chalcopyrite MgSnAs2, temperature: 300, mass of: Mg, mass: 112.4 by Boltzmann equation in r2SCAN, with Mg's mass set to 112.4 -> share of κ_lat due to interband phonon tunnelling at 300 K (r2SCAN, Boltzmann equation, mass substitution on one element) 1.10 %, r2SCAN BTE 4ph share of heat-carrying phonon scattering at T = 300 K with mass substitution on one element 11.7 %, phonon mean free path at 50% cumulative lattice thermal conductivity at 300 K (BTE, r2SCAN, one element's mass changed) 261.3 nm, a-axis lattice thermal conductivity κ_lat at 300 K with mass substitution on one element (r2SCAN, phonon BTE) 12.03 W/m-K, b-direction κph at 300 K from the Peierls–Boltzmann equation at the r²SCAN level, with one element assigned a different atomic mass 12.03 W/m-K, phonon thermal conductivity in the c direction at 300 K from the BTE with r2SCAN force constants and one element assigned a different mass 12.99 W/m-K
KPb4S5 [I4/m] by G0W0@r2SCAN -> G0W0 band narrowing at the Fermi level (r2SCAN starting point) -2 %, G0W0 occupied bandwidth (r2SCAN starting point) 4.56 eV, G0W0 quasiparticle weight at the Fermi level (r2SCAN starting point) 0.669